Calculated properties

With DFT (r2SCAN), we obtain for ordered Mg₀.₅Zn₀.₅O in P4/mmm, No. 123 a bulk modulus B0 of 180 GPa. With DFT (r2SCAN), we obtain for NaBaB₆Se(100) surface in C222₁, No. 20 an ionisation energy of 2.77 eV. Calculations on Sc₂SnO₂ (scandium tin oxide) in I4/mmm, No. 139 with DFT (r2SCAN) yield a heat of formation of -2.68 eV per atom. With G0W0 with spin-orbit coupling, we obtain for Mg2SnO4 in Pbam a theoretical band gap Eg of 5.71 eV. Calculations on Ir₉HgSn₈Bi₂ intermetallic in P3̄m1, No. 164 with DFT (r2SCAN) yield a magnetic moment of 0.00 μ_B/atom. With DFT (r2SCAN), we obtain for Li₄RhH₄ (lithium rhodium hydride) in I4/m, No. 87 a heat of formation of -0.46 eV per atom. Calculations on (N₂O)(SO₂F₂)₂ in P1, No. 1 with hybrid DFT (HSE06) yield a theoretical lowest direct bandgap of 7.27 eV. Calculations on the (111) face of Ni₃PtN (nickel platinum nitride) in Pm3̄m, No. 221 (NM calculation) with DFT-PBEsol yield an electron work function of 5.51 eV. Calculations on Na3AlTe3 in Pnma with r²SCAN+rVV10 yield a magnetic moment of 0.00 μ_B/atom. Calculations on La₅Ta₂O₁₂ (lanthanum tantalum oxide) in C2/m, No. 12 with DFT (r2SCAN) yield a bulk modulus B0 of 142 GPa. Calculations on CuMg4O5 in Pnnm with DFT (r2SCAN) yield a cell volume per atom of 9.4 Å^3/atom. Calculations on CuBe₂AlTe₄ (copper beryllium aluminum telluride) in I4̄, No. 82 with hybrid DFT (HSE06) yield a theoretical lowest direct bandgap of 2.40 eV. Experimentally, CuGaO2 (R-3m) has a density of 6.034 g/cm³ (X-ray). With DFT (r2SCAN), we obtain for delafossite CuGaO₂ a theoretical density of 6.27 g/cm^3, a signed distance to the hull of all other phases (positive above) of -14 meV/atom and an atomisation energy per atom of 4.58 eV per atom. With r²SCAN+U, we obtain for the (001) face of ZnTiO₃ (zinc titanium oxide) in Imma, No. 74 (on: cation) an adsorption energy for NH₃ bound to a cationic metal or metalloid centre of -1.35 eV. With DFT (r2SCAN), we obtain for KBa3Sn2TaO10 in P4/nmm a shear modulus of 67 GPa and a Young's modulus E of 171 GPa. With DFT-PBEsol, we obtain for ZrPt₅Al intermetallic in C2/m, No. 12 a theoretical density of 16.82 g/cm^3, a signed distance to the hull of all other phases (positive above) of 31 meV/atom and an electronic density of states at the Fermi level N(EF) of 0.27 per eV per atom. Calculations on ordered Os₂Ge₀.₅Si₂.₅ in P2₁2₁2, No. 18 with DFT (r2SCAN) yield a theoretical band gap Eg of 1.10 eV. Calculations on Ta₂₀Si₁₃ (tantalum silicide) in C2/c, No. 15 with DFT (r2SCAN) yield a theoretical density of 12.75 g/cm^3, a signed distance to the hull of all other phases (positive above) of 35 meV/atom, an atomisation energy per atom of 7.28 eV per atom and an electronic density of states at the Fermi level N(EF) of 0.39 per eV per atom. With r²SCAN+rVV10, we obtain for B₂TeF₆ in P2₁, No. 4 a cell volume per atom of 16.7 Å^3/atom. Calculations on Sm2Th2UO10 in R-3m with DFT (r2SCAN) yield a bulk modulus B0 of 184 GPa. With hybrid DFT (HSE06), we obtain for NaCr₄Tc(CO)₂₀(C₂HNF₂)₃(CN)F₂ in P1, No. 1 a theoretical band gap Eg of 2.11 eV. With DFT (r2SCAN), we obtain for EuMn₂AsN in Cmcm, No. 63 (remark: the magnetic order is undecided) a magnetic moment of 1.40 μ_B/atom. With DFT (r2SCAN), we obtain for Zr₄Si₅Se₃ in P4mm, No. 99 a cell volume per atom of 18.5 Å^3/atom. With DFT (r2SCAN), we obtain for Mg₈Si₇PoF₄₈(21̄1̄3) surface in R3̄, No. 148 (remark: perhaps lowered by a distortion) a surface energy per unit area of 0.84 J m-2.